* triclinic C4H20B6N2O14 (P-1): r²SCAN+rVV10 E_form -1.27 eV/atom
* orthorhombic CsKTlSb (Amm2): r²SCAN+rVV10 E_form -0.43 eV/atom
* triclinic Tl2HgPu3O12 (P-1): r²SCAN+U E_form -1.91 eV/atom
* triclinic Cs2SrPu3O12 (P-1): r²SCAN+U E_form -2.56 eV/atom
* rhombohedral Mg3CdCl8 (R-3m): r²SCAN+rVV10 E_form -2.02 eV/atom
* monoclinic Au4SnSb2 (C2/c): r2SCAN E_form -0.01 eV/atom
* tetragonal Ac2Sc2Si2C (I4/mmm): r2SCAN E_form -0.77 eV/atom
* monoclinic C15H18ClF2NO (C2): r²SCAN+rVV10 E_form -0.24 eV/atom
* tetragonal Zr2WIn (P4/mmm): r2SCAN E_form -0.18 eV/atom
* monoclinic La4PSeS2 (P2/m): r²SCAN+rVV10 E_form -2.29 eV/atom
* SrLa3Co2Ti2O12 (C222): r²SCAN+U E_form -3.08 eV/atom
* trigonal BaUZrO6 (P-31c): r2SCAN E_form -3.47 eV/atom
* V3Sb(PO4)6 (P1): r2SCAN E_form -2.32 eV/atom
* orthorhombic SrCaMgSbP (Cmc2_1): r²SCAN+rVV10 E_form -1.19 eV/atom
* rhombohedral LaY2Cu2Al7 (R-3m): r2SCAN E_form -0.55 eV/atom
* monoclinic YPd4Au5 (C2/m): r2SCAN E_form -0.39 eV/atom
* orthorhombic TiTa2Si6 (C222): r2SCAN E_form -0.50 eV/atom
* monoclinic Ca4Au5Zn2 (P2/m): r2SCAN E_form -0.66 eV/atom
* arsenopyrite-type RuSbS: r2SCAN E_form -0.54 eV/atom
* Mg2ZnBi2 (P3m1): r²SCAN+rVV10 E_form -0.16 eV/atom
* YRh2P2 (P4/nmm): r2SCAN E_form -1.19 eV/atom
* orthorhombic Rb2AgBrF3 (Amm2): r2SCAN E_form -2.03 eV/atom
* orthorhombic LaIr3Al5 (Pnma): r2SCAN E_form -0.94 eV/atom
* rhombohedral ZrRh4Zn3 (R-3m): r2SCAN E_form -0.66 eV/atom
* hexagonal CeCd3P3 (P6_3/mmc): r2SCAN E_form -0.65 eV/atom
* trigonal RbK3Ru2O8 (P-3m1): r2SCAN E_form -1.43 eV/atom
* tetragonal Cu8Al (I4/mmm): r2SCAN E_form -0.09 eV/atom
* orthorhombic nickel tantalate (NiTa2O6) (Pbcn): r²SCAN+U E_form -2.79 eV/atom
* monoclinic YbAg3P2S8 (C2/c): r2SCAN E_form -0.61 eV/atom
* tetragonal CaYAu4Zn2 (P4/mmm): r2SCAN E_form -0.58 eV/atom
* monoclinic NaCeSiS4 (P2_1/m): r2SCAN E_form -1.57 eV/atom
* orthorhombic SrCaPd2Al4 (Amm2): r2SCAN E_form -0.67 eV/atom